{"compound": "one Ge-for-Al substitution 2.3 Å deep in θ-CuAl2(001) with Al termination", "method": "rev-vdW-DF2", "remark": "this method missed its lab check on pure metals; reference state: not fully relaxed; reference state: run without spin, though it may be magnetic", "segregation energy E_seg with respect to the same type of site at a depth of 4.7 Å (negative if this site is favoured) [eV]": 0.03}
{"compound": "*SiH2N(C(CH3)(NCH(CH3)2))(CH(CH3)2) → *iPr-amd + *SiH2 step on cobalt (0001)", "system": "iPr-amd: N,N'-diisopropylacetamidinate", "method": "RPBE//rev-vdW-DF2", "remark": "the barrier may be far too high, as the path may not begin at the reactant's lowest pose; further bonds break past the saddle", "intrinsic activation energy of the surface step, from the adsorbed reactant [eV]": 1.62}
{"compound": "amorphous mixed oxide of indium, gallium and zinc in the atomic proportions 1:1:2", "system": "O atom (bonded to 2 Ga and 1 Zn; 3.44 Å from the defect) at an O vacancy (charge 0; the missing O was bonded to 1 In, 1 Ga and 2 Zn; nearest metals Zn at 1.8 Å, Ga at 2.1 Å, In at 2.5 Å, Zn at 2.6 Å and Zn at 2.9 Å)", "method": "HSE06 on r2SCAN geometries", "remark": "such values missed their lab check; a learned potential made the glass", "¹⁷O quadrupolar coupling constant C_Q [MHz]": 5.10}
{"compound": "reaction acac* → CH3C(O)CC(CH3)O* + H* on Ru/Si-terminated CsCl-type RuSi(110)", "system": "acac: acetylacetonate", "method": "harmonic transition-state theory on optB88-vdW//rev-vdW-DF2", "remark": "the same calculation in rev-vdW-DF2 missed its lab check on barriers", "log10 k_f(200 °C) in s⁻¹": 8.2, "log10 k_f(300 °C) in s⁻¹": 9.2, "log10 k_f(400 °C) in s⁻¹": 9.9, "lg(k_rev/s⁻¹) at 300 °C, site-normalised, unit coverages": 6.4}
{"compound": "Ta3 cluster on freestanding monolayer MoS2 with one in 16 top S atoms missing", "system": "best structure from the search, no reaction with the substrate", "method": "rev-vdW-DF2", "remark": "the same calculation in r2SCAN+rVV10 missed its lab check; each separated part has a vacancy of its own; rests on an intact structure that is metastable against reacting with the surface; the flat form isn't level", "E_b/n relative to isolated adatoms (positive = attractive) [eV]": -0.33}
{"compound": "the gas-phase reaction Si(NMe2)3(OMe) → SiH(NMe2)3 + HCHO", "method": "r2SCAN-D4//PBE0-D3(BJ)", "remark": "not checked against measurements", "ΔH(298 K) of reaction [kJ mol⁻¹]": 211.1}
{"compound": "a-TiO2 (4.1 OH/nm²)", "system": "reaction O-H* + HfCpCl3 → O-HfCl3* + CpH (HfCpCl3 = trichloro(cyclopentadienyl)hafnium), 1.46 nm² surface unit cell", "method": "rev-vdW-DF2//r2SCAN+rVV10", "remark": "not checked against measurements; one patch of a glass that a learned potential made", "E(adsorbed products) − E(separated reactants) [eV]": -0.90, "energy of the separated products relative to the separated reactants [eV]": -0.42, "desorption energy of the gaseous by-product [eV]": 0.48}
{"compound": "neutral Cl atom interacting with a neutral Sb atom in vacuum", "system": "lowest electronic state found, head-on collision, vs. center-of-mass energy", "method": "scalar-relativistic r2SCAN", "remark": "not checked against measurements", "r_min(E = 1000 eV) [Å]": 0.586, "r_min(E = 3000 eV) [Å]": 0.3947}
{"compound": "solid Ta(C5Me5)(C7H7) (C7H7 has SMILES C1=CC=C[CH-]C=C1)", "system": "molecular crystal, space group Pnma, 4 formula units per primitive cell, an ordered model of a disordered crystal", "method": "r2SCAN+rVV10//rev-vdW-DF2", "remark": "the same calculation in rev-vdW-DF2 missed its lab check on differences between like compounds", "static sublimation energy without vibrational contributions [kJ mol⁻¹]": 120.4, "enthalpy of sublimation at 298 K, estimated as the static sublimation energy minus 2RT [kJ mol⁻¹]": 115.4}
{"compound": "zinc-blende InP", "space_group": "F-43m", "system": "Au on In's site, charge -2, no free-carrier scattering, 1e20 defects/cm³", "method": "r2SCAN + T-matrix and Boltzmann transport", "remark": "this method missed its lab check on dopants that give free carriers", "lattice thermal conductivity κ_L at 300 K in the mass-only approximation for defect scattering [W/(m·K)]": 30.7}
{"compound": "gas-phase reaction Ir(MeCp)(C4H6) → Ir(C4H6) + MeCp", "system": "C4H6: butadiene", "method": "a collision-limit estimate on CCSD(T)//PBE0-D3(BJ)", "remark": "not checked against measurements", "log10 of an upper bound on the high-pressure rate constant in s⁻¹ at 200 °C": -37.1, "log10 of an upper bound on the high-pressure rate constant in s⁻¹ at 300 °C": -26.9, "log10 of an upper bound on the high-pressure rate constant in s⁻¹ at 400 °C": -19.8}
{"compound": "clean Si(100)-p(2×2) with buckled dimers", "system": "surface Si atom (bonded to 3 Si, and to N of the adsorbate; 0.4 Å below the adsorbate-free surface's top heavy atom; one of 2 alike) beside intact adsorbed ZrCp(NMe2)3, adsorption density 0.85 nm⁻²", "method": "r2SCAN ΔSCF on r2SCAN+rVV10 geometries", "remark": "its lab check passed, but had no case like this; partly dissociated, with a bond stretched by over 18%", "Si 2p3/2 core ionization energy (relative to the vacuum level of the surface with no adsorbate, calibrated using one experimental peak) [eV]": 104.71, "Si 2p3/2 BE shift from the substrate signal [eV]": 0.47, "initial-state contribution to the Si 2p3/2 core-level shift relative to the substrate peak [eV]": 0.32, "final-state relaxation term in BE(Si 2p3/2) − BE(substrate Si 2p3/2) [eV]": 0.15}
{"compound": "bare Cu(111) surface", "system": "reaction [C5H9O2]* + HfCp(NMe2)3 → NMe2* + [C5H9O2]Hf(C5H5)(NMe2)2* (HfCp(NMe2)3 = (cyclopentadienyl)tris(dimethylamido)hafnium) at a full inhibitor layer of pivalic acid (bound by tBuCOOH → C5H9O2* + ½ H2; 3.4 per nm²), less one molecule per cell,, 1.48 nm² surface unit cell", "method": "rev-vdW-DF2//r2SCAN+rVV10", "remark": "not checked against measurements; a product has no bond to the surface, and might desorb", "E(adsorbed products) − E(separated reactants) [eV]": -1.00}
{"compound": "gas-phase ion-pair formation e⁻ + RuCpCl(CO)2 → RuCp(CO)2⁺ + Cl⁻ + e⁻", "method": "r2SCAN-D4//ωB97X-D3(BJ)", "remark": "not checked against measurements", "thermochemical onset at 0 K [eV]": 6.80}
{"compound": "thermal ALD of Ir on Ir(211) using IrF6 and H2O", "system": "doses: 10 Pa for 2 s then 100 Pa for 10 s, with 5 s purges", "method": "a mean-field microkinetic model on rev-vdW-DF2 (worse than guessing on published processes)", "remark": "this model missed its lab check; every site acts as a step edge in the model; saturation is unsure, as dense layers rebuild the surface; no growth of Ir, with solid IrO2 favoured; that may be false, as this functional puts deposition too far uphill", "net number of Ir atoms deposited per unit area per cycle at 100 °C [atoms/nm²]": 0.00}
{"compound": "amorphous mixed oxide of indium, gallium and zinc in the atomic proportions 4:2:3", "system": "Ga atom (bonded to 5 O; 3.98 Å from the defect) at an O vacancy holding two H (charge +2; as one H on metal and a hydroxyl; the missing O was bonded to 3 In; nearest metals In at 2.0 Å, In at 2.2 Å, In at 2.2 Å, Ga at 3.0 Å and Zn at 3.1 Å)", "method": "r2SCAN meta-GGA", "remark": "not checked against measurements; a learned potential made the glass; without the cell's charged background, about 0.2 eV higher per unit of positive charge; with the core hole its sign may differ", "initial-state ΔBE(Ga 1s) vs. the Ga mean in the defect-free film [eV]": 0.17, "initial-state contribution to the Ga 1s binding energy shift, referenced to the same atom with no defect present [eV]": 0.08}
{"compound": "sixth transition state in the aqueous oxidation of the Si-Sn bond of SiF3-SnH3 (a cluster model of SiGeSn) by HO2⁻", "system": "3 further explicit waters, etchant at 1 mol/L, multistep oxidation; at this point: Si-Sn forms", "method": "B3LYP-D4/C-PCM", "Si–Sn_LG distance (LG: leaving group) [Å]": 3.108, "imaginary frequency (absolute value) [1/cm]": 71}
{"compound": "TaN", "space_group": "P-6m2", "system": "random substitution of nitrogen by carbon, defect-to-lattice-site ratio 11.8:100, corresponding to 24% of the nitrogen positions", "method": "DFT (PBEsol)", "density of states at the Fermi level [states/(eV atom)]": 0.43}
{"compound": "dication [Ga(C2H3N3)(OH)(H2O)4]²⁺ in water", "system": "octahedral, singlet, ligand bound by 1 ring N, protonated at ring N; ligand, in any protonation state: 1,2,3-triazole", "method": "B3LYP-D4/C-PCM with 12 explicit outer waters", "average distance between Ga and the coordinating ring N of the ligand [Å]": 2.087, "mean gallium–oxygen distance for coordinated OH⁻ [Å]": 1.905, "mean Ga–O(aqua) distance [Å]": 2.033, "H-bond count with outer waters (solute as donor)": 10, "total number of HBs accepted from the outer solvating waters": 3}
{"compound": "S-exchanged, initially bare w-ZnO(10-10) (8.9 O nm⁻² replaced)", "system": "reaction O(surface) + 1/2 S2(g) → S(surface) + 1/2 O2(g), surface unit cell of 1.34 nm²", "method": "RPBE//r2SCAN+rVV10", "remark": "not checked against measurements; a rebuilt layer, which a real surface needn't reach", "mean ΔE_rxn from zero up to this coverage [eV]": 0.70}
{"compound": "amorphous mixed oxide of indium, gallium and zinc in the atomic proportions 2:1:2", "system": "Zn atom (bonded to 4 O; 3.57 Å from the defect) at interstitial H (charge -1; as H on metal; nearest metals Zn at 1.6 Å, In at 2.0 Å, Zn at 2.8 Å, Zn at 3.5 Å and Zn at 3.6 Å)", "method": "LAK on r2SCAN geometries", "remark": "such values missed their lab check; a learned potential made the glass; usually not the lowest form at this charge", "nuclear quadrupole coupling constant C_Q of ⁶⁷Zn [MHz]": -19.0}
{"compound": "atomic S adsorbed on Ru(0001), with a quarter layer of O in hcp hollows (2×2)", "system": "0.99/nm² coverage", "method": "vdW-DF2", "remark": "not checked against measurements", "binding energy to the surface (negative if bound) [eV]": -4.36}
{"compound": "SiH2Cl* dissociation to SiHCl* + H* at the (110) surface of molybdenum", "method": "RPBE//rev-vdW-DF2", "intrinsic activation energy of the surface step, from the adsorbed reactant [eV]": 0.13}
{"compound": "the gas-phase dissociation InH2(NMe3)⁺ → InH(NMe3)⁺ + H", "method": "ωB97M-V//ωB97X-D3(BJ)", "remark": "not checked against measurements", "energy of dissociation at 0 K [eV]": 3.00}
{"compound": "beta-SrSi2", "space_group": "I41/amd", "system": "r2SCAN structure", "method": "r2SCAN with spin–orbit coupling", "ballistic conductance per unit area across the (001) plane [×10¹⁵ S/m²]": 0.225, "ballistic conductance per unit area across the (100) plane [×10¹⁵ S/m²]": 0.314, "ballistic conductance per unit area across the (110) plane [×10¹⁵ S/m²]": 0.349, "ballistic conductance per unit area across the (101) plane [×10¹⁵ S/m²]": 0.309, "ballistic conductance per unit area across the (111) plane [×10¹⁵ S/m²]": 0.345}
{"compound": "a-Al2O3 (7.2 OH/nm²)", "system": "reaction [C6H6N]* + MoOF4 → F* + [C6H6N]MoOF3 at a full inhibitor layer of aniline (bound by aniline + OH* → C6H6N* + H2O; 4.5 per nm²), less one molecule per cell,, 1.11 nm² surface unit cell", "method": "HSE06-D3(BJ)//r2SCAN+rVV10", "remark": "not checked against measurements; one patch of a glass that a learned potential made; the slab has a lower form", "energy of the separated products relative to the separated reactants [eV]": -0.07}
{"compound": "gaseous YMe", "system": "name: methylyttrium", "method": "binary-encounter-Bethe (BEB) theory on Hartree-Fock orbitals with an ωB97M-V threshold", "remark": "not checked against measurements; Hartree-Fock's electronic state may differ from DFT's", "electron-impact total ionization cross section (TICS) at 8 eV [Å²]": 1.51, "electron-impact total ionization cross section (TICS) at 10 eV [Å²]": 2.89, "electron-impact total ionization cross section (TICS) at 12 eV [Å²]": 4.14, "electron-impact total ionization cross section (TICS) at 15 eV [Å²]": 5.58, "electron-impact total ionization cross section (TICS) at 20 eV [Å²]": 7.46, "electron-impact total ionization cross section (TICS) at 30 eV [Å²]": 9.15}
{"compound": "gas-phase dissociative ionization e⁻ + CF3OCF=CF2 → CF3O⁺ (much stretched) + C2F3 + 2 e⁻", "system": "parent molecule: perfluoro(methyl vinyl ether)", "method": "r2SCAN-D4//ωB97X-D3(BJ)", "remark": "DFT may falsely share the charge between the ion's pieces", "thermochemical onset at 0 K [eV]": 17.21}
{"compound": "an isolated pair of neutral Rh and Ir atoms", "system": "lowest electronic state found, classical scattering by the repulsive part of the potential, Rh striking Ir at rest, by laboratory energy", "method": "scalar-relativistic r2SCAN", "remark": "not checked against measurements", "nuclear stopping cross section per target atom at a projectile energy of 154 eV [eV Å²]": 342, "nuclear stopping cross section per target atom at a projectile energy of 461 eV [eV Å²]": 699, "nuclear stopping cross section per target atom at a projectile energy of 1535 eV [eV Å²]": 1400, "nuclear stopping cross section per target atom at a projectile energy of 4606 eV [eV Å²]": 2390}
{"compound": "the gas-phase ion-pair formation e⁻ + CuEt → Cu⁻ + C2H5⁺ + e⁻", "method": "CCSD(T)//ωB97X-D3(BJ)", "remark": "not checked against measurements", "thermochemical onset at 0 K [eV]": 9.17}
{"compound": "Ta4N3", "space_group": "I4/mmm", "system": "ruthenium on the tantalum site (RuTa), ordered phase, most stable inequivalent site, chemical-potential limits set by the elemental phases or by vacancies forming spontaneously, no other compounds considered", "method": "RPBE on r2SCAN geometries", "remark": "not checked against measurements", "heat of solution of bulk ruthenium at the Ta-rich limit [eV]": 1.89, "heat of solution of bulk ruthenium at the N-rich limit [eV]": 1.80}
{"compound": "NaTl-type GaLi", "system": "DFT-r2SCAN optimised crystal structure", "method": "r2SCAN with spin–orbit coupling", "ballistic conductance per unit area across the (001) plane [×10¹⁵ S/m²]": 0.0941, "ballistic conductance per unit area across the (110) plane [×10¹⁵ S/m²]": 0.0939, "ballistic conductance per unit area across the (111) plane [×10¹⁵ S/m²]": 0.0923}